{"formula": "AgAu2Pt", "sg": "P4/mmm", "xc": "r2SCAN", "volume-normalized absorption cross section of a small nanosphere in water (400–700 nm) [μm²/μm³]": 19, "volume-normalized absorption cross section of a small nanosphere in water (700–1350 nm) [μm²/μm³]": 5.3}
{"formula": "Tl5IF4", "sg": "C2/m", "xc": "r2SCAN+rVV10 shifted to the HSE06 gap", "index of refraction for b-polarized light (589 nm)": 2.32, "real part of the refractive index at 589 nm with the electric field 11° off the a axis": 2.45, "principal refractive index at 589 nm (axis inclined 16° to c)": 2.59}
{"formula": "Co6IrRh", "sg": "P-6m2", "xc": "r2SCAN", "site-projected magnetic moment of Rh [μB]": 0.90, "site-projected magnetic moment of Ir [μB]": 0.75}
{"formula": "MoCoZn2", "sg": "P4mm", "xc": "r2SCAN", "maximum spin moment within an atomic sphere [μB]": 1.44}